DFT results

| formula | symmetry | method | remark | result |
|---|---|---|---|---|
| KSmS₂ | R-3m | hybrid DFT (HSE06) | 4f levels left out | calculated bandgap 3.14 eV |
| InSiAs | Imm2 | r2SCAN+rVV10 | - | heat of formation -0.15 eV atom⁻¹ |
| CaCr₂O₂(PO₄)₂ | Fddd | r2SCAN+U | - | atomic volume 10.7 Å3/atom |
| Pd₆SnTe₂ | I4mm | DFT (r2SCAN) | - | imaginary part of the interband dielectric function at 3 eV 6.7; imaginary part of the interband dielectric function at 5 eV 6.0 |
| Cs₅Ga₃Se₇ | C2/m | r2SCAN+rVV10 | - | E_hull 7 meV/atom; cohesive energy 3.36 eV atom⁻¹; mass per unit volume 4.47 g/cc |
| Hg₂ReO₅ | P-1 | r2SCAN+rVV10 | - | hole effective mass at 14° from the b axis 1.3 m_0; effective hole mass along a direction 15° from the a axis 5.1 m_0; hole eff. mass (19° from ab-plane normal) 6.3 m_0 |
| Zr₉W₄B | P6₃/mmc | DFT (r2SCAN) | - | bulk modulus 143 GPa |
| Li₃Pa₃Se₈ | R-3m | r2SCAN+rVV10 | - | number of electrons in occupied 6d states per Pa atom 2.5; number of electrons in occupied 5f states per Pa atom 1.7; occupied Pa 5f band centre relative to E_F -1.57 eV; number of electrons in occupied 4p states per Se atom 4.5; occupied Se 4p band centre relative to E_F -3.04 eV |